Calculated properties

Formula & Symmetry & Case & measured & Theory & Remark & Result \\
\hline
Pb4SnSTe4 & R-3m & +2% biaxial strain in the (10-10) plane & - & r2SCAN & - & lowest optical phonon frequency at Γ (imaginary shown as negative) -46.49 cm-1 \\
Sr2IrPtN2 & Pmmm & - & - & optB88-vdW & doubtful: it includes the strain energy of another functional's geometry & enthalpy of formation -0.82 eV/atom \\
ZrPt$_6$Si$_4$ & P-6m2, #187 & - & - & PBEsol & - & enthalpy of formation -0.82 eV/atom \\
Hf$_2$TaSe$_4$Te$_2$ & P3m1, #156 & - & - & BEEF-vdW & - & density of electronic states g(E) within roughly 0.2 eV on either side of the Fermi level 0.390 states/eV per atom \\
AuAg$_2$Zn & I4/mmm, #139 & - & - & optB88-vdW & - & volume per atom 17.0 Å^3/atom \\
Ba$_2$Al$_7$Sn & P-4m2, #115 & - & - & r2SCAN & - & density of electronic states g(E) within roughly 0.2 eV on either side of the Fermi level 0.231 states/eV per atom \\
KCu$_3$SSe & P3m1, #156 & - & - & PBEsol & - & bulk modulus B$_0$ 20 GPa \\
TiTaMnNi & F-43m & - & - & r2SCAN & without LO-TO splitting & highest-frequency Γ mode without LO–TO splitting 265 cm-1 \\
KNaS & P6$_3$/mmc, #194 & - & - & AM05 & - & computed bandgap energy 2.31 eV \\
ScAlN$_2$ & Amm2, #38 & - & - & PBE0 & - & volume per atom 9.9 Å^3/atom \\
CdZnSeTe & P3m1, #156 & ε$_{biax}$ = -1.5% in the (0001) plane & - & r²SCAN+D3(BJ)+SOC & - & computed smallest direct gap 0.354 eV \\
CuAu-I-type MnPd & - & ε$_{biax}$ = -0.5% in the (001) plane & - & LDA & - & magnetic moment per atom 0.00 Bohr magnetons per atom \\
LaPdIrGe$_2$ & I-4m2, #119 & in the unit cell of LaCoIrGe$_2$ & - & r2SCAN & - & bulk resistivity at room temperature 53.2 uOhm cm \\
KGeAs & R3m, #160 & - & - & HSE06 & - & computed smallest direct gap 1.027 eV \\
super-Cmcm indium monoantimonide & - & -1.2% [001] uniaxial strain & unstrained InSb (sphalerite, F-43m): band gap = 0.18 eV (at Γ) & HSE06 & - & computed bandgap energy 0.00 eV \\
CsAg$_2$RhF$_6$ & R-3, #148 & - & - & r2SCAN & - & lattice parameter a 6.394 Å; c 14.96 Å; mass per unit volume 5.319 g/cm³; mean distance to the closest neighbouring atom 2.156 Å; shortest Ag–neighbor distance in the first coordination shell 2.336 Å; longest center-to-vertex distance in the Ag coordination polyhedron 2.614 Å \\
SrHfO$_3$ (strontium hafnium oxide) & Imma, #74 & - & - & r2SCAN & - & volume per atom 13.7 Å^3/atom \\
Mg$_2$PdAl & P6$_3$/mmc, #194 & - & - & PET-OMat-S (machine-learned potential) & - & shear modulus (VRH average) 42.99 GPa; E$_{VRH}$ 108.4 GPa; C11 146.3 GPa; C12 64.40 GPa; C13 39.15 GPa; C33 113.6 GPa \\
MgSc$_2$Co$_2$ & Immm, #71 & P = 1.5 GPa & - & PET-OMat-S (machine-learned potential) & - & volume per atom 16.6 Å^3/atom \\
KLi$_2$Bi & Pmmn, #59 & - & - & PBEsol & - & enthalpy of formation -0.50 eV/atom \\
SrAl2C2 & P-3m1 & - & - & optB88-vdW & doubtful: it includes the strain energy of another functional's geometry & enthalpy of formation -0.32 eV/atom \\
V3Cu2 & I4/mmm & at 9 GPa & - & AM05 & - & density of electronic states g(E) within roughly 0.2 eV on either side of the Fermi level 0.699 states/eV per atom \\
CaRh$_3$SiGe & P-6m2, #187 & - & - & optB88-vdW & - & volume per atom 16.9 Å^3/atom \\
Ba$_3$IrO$_6$ & C2/m, #12 & - & - & HSE06 & not the ground state & magnetic moment per atom 0.30 Bohr magnetons per atom \\
BeInAlTeSe$_3$ & P1, #1 & P = 3 GPa & - & HSE06 & - & computed smallest direct gap 2.285 eV \\
GaB$_2$NP$_2$ & P3m1, #156 & - & - & PBEsol & - & enthalpy of formation -0.48 eV/atom \\
TiAg$_2$Al & Fm-3m, #225 & - & - & HSE06 & - & computed bandgap energy 0.00 eV \\
TiWO5 & Amm2 & - & - & HISS & doubtful & computed bandgap energy 1.37 eV \\
SnHfO$_3$ & P2$_1$/m, #11 & - & - & PBEsol & - & lowest optical phonon frequency at Γ (imaginary shown as negative) 72.00 cm-1; average electronic part of the relative permittivity 6.293; average lattice thermal conductivity at room temperature 7.152 W/(m K); average lattice thermal conductivity of the isotopically pure crystal at room temperature 7.222 W/(m K); direction-averaged n(0) 2.509 \\
Ti$_6$In$_2$C & P4/mmm, #123 & - & - & rev-vdW-DF2 & doubtful: it includes the strain energy of another functional's geometry & enthalpy of formation -0.38 eV/atom \\
MoNb$_2$CN$_2$ & I4/mmm, #139 & - & - & HSE06 & - & density of electronic states g(E) within roughly 0.2 eV on either side of the Fermi level 0.363 states/eV per atom \\
NbRuCu$_4$ & F-43m, #216 & - & - & r2SCAN & - & bulk resistivity at room temperature 25.0 uOhm cm \\